Calculated properties

formula  symmetry  system  functional  remark  result
interstitial O in amorphous In-Ga-Zn-O with an In:Ga:Zn atomic ratio of 1:2:1  -  at a site where it rests at charge 0 as a peroxide ion, with O bonded to In at 2.11 Å, Zn at 2.11 Å, and O bonded to Ga at 1.85 Å, In at 2.32 Å  DFT-HSE06  a learned potential made the glass; not checked against measurements, and a related check on crystals missed; the RPA puts such levels lower in energy; one site in one model  transition level below conduction band (0/-2) 1.34 eV
InGaZnO₄  P2/m, no. 10  Ir_Ga defect, Ga and Zn ordered in rows, charge +3, spin 1/2, about Cs symmetry, nucleus: Ga with 4 O at 1.85 to 1.94 Å, 3.24 Å from the atom with the most spin  DFT-HSE06  the isotropic part lacks core polarization  principal ⁶⁹Ga hyperfine value (smallest in size) -2.63 MHz; principal ⁶⁹Ga hyperfine value (middle in size) -3.39 MHz; principal ⁶⁹Ga hyperfine value (largest in size) -3.62 MHz
RhTe  P6₃/mmc, no. 194  -  r2SCAN + Boltzmann transport  this method missed its lab check  phonon-limited resistivity at 373 K (along a) 34.3 μΩ cm; phonon-limited resistivity at 373 K (along c) 27.4 μΩ cm; phonon-limited resistivity at 373 K (averaged over directions) 31.6 μΩ cm
amorphous Al₂O₃ with 7.2 OH per 100 Å² of surface  -  reaction SiMe3(OMe) → SiMe3* + OMe* (SiMe3(OMe) = methoxytrimethylsilane), cell footprint 1.11 nm²  rev-vdW-DF2//r2SCAN+rVV10  not checked against measurements; one patch of a glass that a learned potential made; the product is barely a minimum; the slab has a lower form  reaction energy (from the separated reactants to the adsorbed products) 0.07 eV
SiO2 on Si(001)  -  Si atom (bonded to 1 O at 1.64 Å and 3 Si at 2.34 to 2.43 Å; bonded to the added O; 0.7 Å into the Si from the interface) at a Si dangling bond (backed by three Si, a model of the Pb1 centre) with added OH (charge 0; 0.5 Å into the amorphous SiO2 from the interface) in a stack  r2SCAN ΔSCF on HSE06 geometries  atoms' shifts narrowly missed their lab check; one small model of the interface; the frozen core made Si's shifts 12% too large in test molecules  core-level Si 2p binding-energy shift (relative to the same atom without the defect) 0.62 eV
gas-phase reaction Ir(EtCp)(C2H4)2 + NH3 → Ir(NH2)(C2H4)2 + EtCpH  -  -  CCSD(T)//PBE0-D3(BJ)  not checked against measurements  reaction enthalpy at 298 K 228.3 kJ/mol
C₂H₂ on clean Si(100)-p(2×2) with buckled dimers  -  adsorbed without dissociation, 0.85/nm²  r2SCAN+rVV10  -  shortest bond from adsorbate C to surface Si 1.89 Å; largest change in C-C bond length on adsorption 0.153 Å; largest change in C-H bond length on adsorption 0.027 Å
free pair of neutral aluminum and cobalt atoms  -  lowest state found, head-on (180° c.m. scattering), c.m. energies  scalar-relativistic PBE0  not checked against measurements  distance of closest approach (at 1 eV) 1.699 Å; distance of closest approach (at 3 eV) 1.569 Å; distance of closest approach (at 10 eV) 1.357 Å; distance of closest approach (at 30 eV) 1.119 Å; distance of closest approach (at 100 eV) 0.875 Å; distance of closest approach (at 300 eV) 0.659 Å
the reaction TiBr2* + H* → TiBr* + HBr* on Si-terminated TiSi(210) (axes b < c < a)  -  -  r2SCAN+rVV10//rev-vdW-DF2  the same calculation in rev-vdW-DF2 missed its lab check; the saddle is mainly another motion than the bond's breaking  activation barrier from the separately adsorbed reactants 2.53 eV
gaseous MoSCl4  -  name: tetrachlorosulfidomolybdenum  ωB97X-D3(BJ)  -  Hirshfeld charge on the Mo atom 0.65 e; Hirshfeld charge on the S atom -0.01 e; Hirshfeld charge on each Cl atom -0.16 e
polar orthorhombic (Pca21) ZrO₂ with Sr on 3.12% of the cation sites and compensating vacancies on 1.56% of the O sites  -  (001) thin film under -2% biaxial strain, one quasirandom Zr₃₁SrO₆₃ supercell  DFT-r2SCAN  not checked against measurements  lattice constant a 5.191 Å; lattice constant b 4.976 Å; lattice constant c 5.188 Å
alpha-quartz SiO2  P3221  C on Si's site, charge -1, spin 1/2, about C1 symmetry, nucleus: Si with 4 O at 1.61 to 1.63 Å, 2.65 Å from the atom with the most spin  DFT-HSE06  this charge is never the stable one; the isotropic part lacks core polarization  principal ²⁹Si hyperfine value (smallest in size) -17.6 MHz; principal ²⁹Si hyperfine value (middle in size) -17.8 MHz; principal ²⁹Si hyperfine value (largest in size) -24.1 MHz
Al(CH₃)₂ClF* dissociation to Al(CH₃)₂F* + Cl* on the (110) face of the γ phase of TiAl, Al-terminated  -  -  r2SCAN+rVV10//rev-vdW-DF2  the same calculation in rev-vdW-DF2 missed its lab check; the slab's lower magnetic state isn't used  activation barrier from the adsorbed reactant 0.52 eV
EtCp(ads) → cyclo[C(CH₂CH₂)CHCHCHCH](ads) + H(ads) on Ru(10-11)  -  -  harmonic transition-state theory on rev-vdW-DF2  this method missed its lab check on barriers  log10 of the forward rate constant in s⁻¹ (200 °C) 9.1; log10 of the forward rate constant in s⁻¹ (300 °C) 9.7; log10 of the forward rate constant in s⁻¹ (400 °C) 10.1; log10 of the backward rate constant in s⁻¹ (300 °C, per site at unit coverages) 6.4
Al3Sc  Pm-3m  free-standing 0.72 nm thick (110) film, 5 atomic layers, both faces Al-terminated, with 4.2 H atoms/nm² adsorbed in an ordered layer on the top face  DFT-r2SCAN  -  height of H above the film's highest atom 1.16 Å; shortest distance from adsorbed H to Al 1.80 Å
gas-phase dissociative electron attachment e⁻ + CH2=NH → CH2 + NH⁻  -  parent molecule: methanimine  CCSD(T)//ωB97X-D3(BJ)  not checked against measurements  thermochemical threshold energy at 0 K 6.37 eV
wurtzite GaN co-doped with Mg (25% of cation sites) and Nb (12.5% of cation sites)  -  stress-free, single Ga₃₀Mg₁₂Nb₆N₄₈ special quasirandom structure, lowest-barrier path found without constraints for polarization reversal in 48 formula units  r2SCAN+rVV10  not checked against measurements  switching barrier 78.7 meV per formula unit
interstitial H in amorphous In-Ga-Zn-O with an In:Ga:Zn atomic ratio of 3:1:2  -  site mean  DFT-HSE06  a learned potential made the glass; not checked against measurements; in r2SCAN it would probably ionise first at some sites  lowest single-hop barrier (charge -1, H moves among the metals) 0.84 eV
HfZrO4  P-1  Al on Hf's site, an ordered alloy, with the pure elements as reservoirs  DFT-HSE06  a hybrid suits this metal reservoir poorly; not checked against measurements  formation energy with Fermi level in mid gap 3.78 eV; most stable charge with Fermi level in mid gap -1 e; formation energy with Fermi level at valence band top (charge +1) 3.99 eV; formation energy with Fermi level at valence band top (charge -1) 6.50 eV
Mo adatom (single) on Mo(110), top layer Mo_3Ag in composition  -  -  DFT-PBEsol  not checked against measurements; the added element's arrangement is assumed  hopping diffusion barrier in the easiest direction 1.789 eV; barrier for exchange with a surface atom 1.535 eV
rutile SnO₂  P4₂/mnm, no. 136  Si_Sn defect, charge +1, spin 1/2, about C2v symmetry, nucleus: Sn with 6 O at 2.03 to 2.24 Å, 2.24 Å from the atom with the most spin, mean of 2 alike  DFT-HSE06  -  net spin on the atom (in its Voronoi cell) -0.006 electrons; net s spin on the atom (in its PAW sphere) -0.003 electrons; net p spin on the atom (in its PAW sphere) -0.006 electrons; net d spin on the atom (in its PAW sphere) -0.002 electrons; net f spin on the atom (in its PAW sphere) 0.001 electrons
baddeleyite-type HfO₂  -  Vac_Hf defect, charge -3, spin 1/2, about C1 symmetry, nucleus: O with 2 Hf at 1.91 to 1.95 Å, 2.85 Å from the atom with the most spin  PBEsol on HSE06 geometries  this charge is never the stable one  isotropic ¹⁷O hyperfine coupling a -3.88 MHz; axial ¹⁷O hyperfine coupling b (A∥ = a + 2b) -4.51 MHz; quadrupole coupling eQVzz/h of ¹⁷O 1.27 MHz; net spin on the atom (in its Voronoi cell) 0.027 electrons
layered hexagonal (held flat) GaN with Y on 16.7% of the cation sites  -  clamped to the wurtzite phase's (0001) plane at +1% biaxial strain, one quasi-random Ga40Y8N48 cell  DFT-PBEsol  not checked against measurements  lattice constant a 3.320 Å; lattice constant c 5.000 Å
CaNiN  P4₂/mmc, no. 131  -  PBEsol + Boltzmann transport  the same calculation in r2SCAN missed its lab check  phonon-limited resistivity at 295 K (along a) 2.74 μΩ cm; phonon-limited resistivity at 295 K (along c) 97.5 μΩ cm; phonon-limited resistivity at 295 K (averaged over directions) 4.05 μΩ cm
the gas-phase reaction Rh(acac)3 → Rh(acac)2 + acac  -  acac: acetylacetonate  PBE0-D3(BJ)  not checked against measurements  reaction enthalpy at 298 K 276.3 kJ/mol; reaction entropy at 298 K and 1 bar 236 J/(mol K)
dissociative electron attachment to gas-phase GaH₃(AsH₃) yielding H⁻ and GaH₂(AsH₃)  -  -  CCSD(T)//ωB97X-D3(BJ)  not checked against measurements  thermochemical threshold energy at 0 K 2.74 eV
a-Ga-Zn-O (cation ratio Ga:Zn = 5:1)  -  O atom (neighbours Ga at 1.84 Å (which has 5 O), Zn at 1.87 Å (4 O), Ga at 1.87 Å (5 O); 2.74 Å from the defect) at an O vacancy holding one H (charge +1; as H on metal; the missing O was bonded to 3 Ga; nearest metals Ga at 1.8 Å, Ga at 2.0 Å, Ga at 2.0 Å, Zn at 3.2 Å and Ga at 3.4 Å)  LAK on r2SCAN geometries  such values missed their lab check; a learned potential made the glass; includes a lasting rearrangement of the glass  quadrupole coupling C_Q of ¹⁷O 3.54 MHz; field-gradient asymmetry η 0.42
gas-phase electron–SbO₂Cl collision process yielding the SbOCl⁺ fragment ion, a neutral O atom and 2 free electrons  -  -  ωB97M-V//ωB97X-D3(BJ)  not checked against measurements; unsure, as CCSD(T) disagrees  thermochemical threshold energy at 0 K 11.93 eV
gaseous AsH2(OEt)⁺  -  doublet, cation of: ethoxyarsine  ωB97X-D3(BJ)  -  zero-point energy 2.364 eV
gas-phase electron–PtF₆ collision process yielding the PtF₅⁺ fragment ion, a neutral F atom and 2 free electrons  -  -  PBE0-D3(BJ)//ωB97X-D3(BJ)  not checked against measurements  thermochemical threshold energy at 0 K 15.07 eV
LuPtAl  Pnma  r2SCAN structure, axes b < a < c  DFT-r2SCAN  -  product ρλ of resistivity and mean free path (constant mean free path, along a) 16.3 ×10⁻¹⁶ Ω m²; product ρλ of resistivity and mean free path (constant mean free path, along b) 15.9 ×10⁻¹⁶ Ω m²; product ρλ of resistivity and mean free path (constant mean free path, along c) 25.2 ×10⁻¹⁶ Ω m²; product ρλ of resistivity and mean free path (constant mean free path, from the conductivity's mean over directions) 18.3 ×10⁻¹⁶ Ω m²
amorphous 5:1:6 indium-gallium-zinc oxide  -  O atom (bonded to 2 In and 1 Zn at 1.89 to 2.11 Å), quenched sample no. 1, free of defects  LAK on r2SCAN geometries  such values missed their lab check; a learned potential made the glass  quadrupole coupling C_Q of ¹⁷O 4.15 MHz